Task: estimate the PBEsol + Boltzmann transport result for Ni2AuSn4 in R-3m (remark: the same calculation in r2SCAN missed its lab check).
Answer: ρ_ph along the a axis at 673 K 19.4 μΩ·cm, phonon-limited electrical resistivity along c at 673 K 43.0 μΩ·cm and directionally averaged electron-phonon resistivity at 673 K 23.8 μΩ·cm